[r²SCAN] orthorhombic Ni3InAs (space group Pbcm): enthalpy of formation = -0.21 eV atom⁻¹
[r²SCAN+rVV10] monoclinic C6H10Br2N2 (space group P21/c): enthalpy of formation = -0.24 eV atom⁻¹
[r²SCAN] TiSn2V2S6 (space group C2/m): enthalpy of formation = -1.01 eV atom⁻¹
[r²SCAN] CsCl-type ErZn: enthalpy of formation = -0.41 eV atom⁻¹
[r²SCAN] orthorhombic Sc5In3 (space group Cmmm): enthalpy of formation = -0.44 eV atom⁻¹
[r²SCAN] tetragonal La8Sn5Sb (space group I-4): enthalpy of formation = -1.00 eV atom⁻¹
[r²SCAN] rhombohedral NdNpO4 (space group R-3m): enthalpy of formation = -3.57 eV atom⁻¹
[r²SCAN] rhombohedral Pt2CuAu (space group R-3m): enthalpy of formation = -0.08 eV atom⁻¹
[r²SCAN+U] rhombohedral K2U(BO3)2 (space group R-3m): enthalpy of formation = -2.84 eV atom⁻¹
[r²SCAN] CaIr2SiAs (space group P4/nmm): enthalpy of formation = -0.82 eV atom⁻¹
[r²SCAN+U] cubic Cr2O3 (space group Ia-3): enthalpy of formation = -2.31 eV atom⁻¹ [observed: Cr2O3 (hexagonal, R-3c): formation enthalpy -1128.4 kJ/mol (298 K)]
[r²SCAN] La4GaGe3 (space group Pmm2): enthalpy of formation = -0.90 eV atom⁻¹
[r²SCAN] rhombohedral BiCuO2 (space group R-3m): enthalpy of formation = -0.88 eV atom⁻¹
[r²SCAN+rVV10] monoclinic C12H16N6O2 (space group C2/c): enthalpy of formation = -0.19 eV atom⁻¹
[r²SCAN+rVV10] orthorhombic SnVS3 (space group Pnma): enthalpy of formation = -0.80 eV atom⁻¹
[r²SCAN+rVV10] monoclinic PbGaO2Cl (space group P21/m): enthalpy of formation = -1.67 eV atom⁻¹
[r²SCAN] VNi4P2 (space group P42/mnm): enthalpy of formation = -0.56 eV atom⁻¹
[r²SCAN+rVV10] orthorhombic Ba2ZnSbS5 (space group Cmc21): enthalpy of formation = -1.38 eV atom⁻¹
[r²SCAN] monoclinic NaLi3Pa2S6 (space group C2/m): enthalpy of formation = -1.69 eV atom⁻¹
[r²SCAN] tetragonal BaSr2In3 (space group P4/mmm): enthalpy of formation = -0.53 eV atom⁻¹
[r²SCAN] tetragonal Y2ZnGa5 (space group I4mm): enthalpy of formation = -0.51 eV atom⁻¹
[r²SCAN] monoclinic Rb2CaCeO4 (space group P2/m): enthalpy of formation = -2.73 eV atom⁻¹
[r²SCAN] Mg17AgAl11 (space group Cm): enthalpy of formation = -0.03 eV atom⁻¹
[r²SCAN] tetragonal SrMg6Al2 (space group P4/mmm): enthalpy of formation = -0.08 eV atom⁻¹